Computed values

Fr3YLu2S6 [C2/m] was studied in HSE06, where its shortest bond length from Y to its first coordination sphere equals 2.772 Å and its longest Y–neighbour distance in the first coordination sphere equals 2.773 Å.
Y2Pt6Al [#12] was studied in r2SCAN, where its shortest bond length from Y to its first coordination sphere equals 2.958 Å and its longest Y–neighbour distance in the first coordination sphere equals 3.698 Å.